First-principles data

CaMnF4 [C2/c, no. 15] | r2SCAN+U | main component Vzz of the EFG tensor at Ca 0.81 ×10²¹ V/m² | electric field gradient asymmetry η at the calcium nucleus 0.85 | magnitude of the Ca quadrupole coupling constant 0.799 MHz | highest NQR transition frequency for Ca 0.158 MHz | main component Vzz of the EFG tensor at Mn -2.97 ×10²¹ V/m² | electric field gradient asymmetry η at the manganese nucleus 0.62
LiSnSbCl6 [P312, no. 149] | r2SCAN+rVV10 | electron occupation of the 3p subshell per chlorine atom 5.5 | normalized first moment of the occupied Cl 3p projected density of states about the VBM -3.07 eV
CrRh4Pt [Pmmm, no. 47] | r²SCAN | mean Bader basin volume V_Bader of Cr 9.9 Å^3 | mean Bader basin volume V_Bader of Rh 14.4 Å^3 | mean Bader basin volume V_Bader of Pt 15.8 Å^3
CaRh2 [P63/mmc] | r²SCAN | Ca 3d contribution to N(EF) in states per eV per Ca atom 0.13 | Rh 4d contribution to N(EF) in states per eV per Rh atom 0.76